crystal & space group & case & method & remark & result \\
\hline
MgRu$_{2}$Ge$_{2}$ & I4/mmm & Ag substitutional on Ru, 1 in 10 & HISS & - & density of states within about 0.4 eV of the Fermi level 0.296 states/eV per atom \\
Hf2Ti4NbN7 & I4mm & Zr substituting for Ti (site 4 of 4), 25% Zr & PBEsol & - & density of states within about 0.4 eV of the Fermi level 0.402 states/eV per atom \\
Sr$_{2}$MgZn & Fm$\bar{3}$m & Ag substitutional on Mg, 1 in 8 & SOGGA & - & density of states within about 0.4 eV of the Fermi level 0.806 states/eV per atom \\
FeNi$_{6}$Ga & P4/mmm & neutral antisite Fe on the Ni sublattice (next to 2 Fe, 2 Ga and 8 Ni), 32-atom cell & r2SCAN & - & density of states within about 0.4 eV of the Fermi level 0.565 states/eV per atom; spin polarisation near the Fermi level -47.31 %; net spin moment of the cell 27.71 μB; largest spin moment on one atom 3.212 μB \\
Ti2IrPtCu2Al2 & P-4m2 & neutral Pt vacancy, 32-atom cell & HISS & - & density of states within about 0.4 eV of the Fermi level 0.400 states/eV per atom \\
rock-salt NbC & Fm-3m & Sc substituting for Nb, 1 in 16 & AM05 & - & density of states within about 0.4 eV of the Fermi level 0.363 states/eV per atom \\
FePt & Pmma & neutral Fe-site vacancy, 32-atom cell & r2SCAN+rVV10 & - & density of states within about 0.4 eV of the Fermi level 0.707 states/eV per atom; spin polarisation near the Fermi level -1.63 %; net spin moment of the cell 3.02 μB; largest spin moment on one atom 3.360 μB \\
Si$_{8}$C$_{7}$Ge & Pmm2 & neutral Si-site vacancy (site 4 of 6), 32-atom cell & r2SCAN+D3(BJ) & - & density of states within about 0.4 eV of the Fermi level 0.138 states/eV per atom \\
LaYFe2CGe2 & Cm & - & PBEsol & - & density of states within about 0.4 eV of the Fermi level 0.565 states/eV per atom \\
AgInSe2 & R-3m & - & HISS & - & density of states within about 0.4 eV of the Fermi level 0.052 states/eV per atom \\
RhAuCuZn & F$\bar{4}$3m & neutral Zn-site vacancy, 32-atom cell & r2SCAN+D3(BJ) & - & density of states within about 0.4 eV of the Fermi level 0.416 states/eV per atom \\
Zr$_{3}$CoSi$_{3}$ & C2/m & - & r2SCAN+SOC & - & density of states within about 0.4 eV of the Fermi level 0.510 states/eV per atom \\
Ca$_{2}$HfPt$_{4}$Ga$_{3}$ & P$\bar{4}$m2 & neutral Pt-site vacancy (site 1 of 3), 30-atom cell & PBEsol & - & density of states within about 0.4 eV of the Fermi level 0.539 states/eV per atom \\
V$_{4}$GaC$_{2}$ & Cmcm & - & HSE06 & - & density of states within about 0.4 eV of the Fermi level 0.418 states/eV per atom \\
Co3Cu3Al8 & P-1 & - & SOGGA11 & - & density of states within about 0.4 eV of the Fermi level 0.385 states/eV per atom \\
Zr2NbPt9 & P4/mmm & neutral Nb-on-Pt antisite (site 2 of 4), 24-atom cell & SCAN & - & density of states within about 0.4 eV of the Fermi level 0.522 states/eV per atom \\
SrRhGa$_{3}$ & I4mm & - & PBEsol & - & density of states within about 0.4 eV of the Fermi level 0.496 states/eV per atom \\
C8 Nb1 Si2 Ti4 W1 & Pm & - & HSE06 & - & density of states within about 0.4 eV of the Fermi level 0.182 states/eV per atom \\
Mo$_{2}$RhCo$_{5}$ & Amm2 & - & r2SCAN & doubtful: the average over energy may be far from the value at the Fermi level itself, and can even change the other way & density of states within about 0.4 eV of the Fermi level 0.710 states/eV per atom; spin polarisation near the Fermi level 0.99 % \\
Ca$_{6}$PdSb$_{2}$ & P$\bar{6}$2m & Bi substitutional on Sb, 1 in 6 & rMS-RPBEl & - & density of states within about 0.4 eV of the Fermi level 0.572 states/eV per atom \\
Ba3MnN3 & P63/m & Sr substituting for Ba, 1 in 12 & r2SCAN+rVV10 & doubtful: the cells may be in different spin or electronic states, so their differences needn't come from the stated change & density of states within about 0.4 eV of the Fermi level 0.378 states/eV per atom; spin polarisation near the Fermi level 61.67 %; net spin moment of the cell 4.099 μB; largest spin moment on one atom 1.127 μB \\
Ni$_{6}$In$_{2}$N & P4/mmm & neutral Ni-site vacancy (13-fold site), 36-atom cell & WC & - & density of states within about 0.4 eV of the Fermi level 0.792 states/eV per atom \\
Hf$_{7}$ZrN$_{8}$ & P$\bar{1}$ & - & r2SCAN & - & density of states within about 0.4 eV of the Fermi level 0.304 states/eV per atom \\
HfZrAl$_{4}$ & F$\bar{4}$3m & Nb substitutional on Zr, 1 in 4 & r2SCAN & - & density of states within about 0.4 eV of the Fermi level 0.372 states/eV per atom \\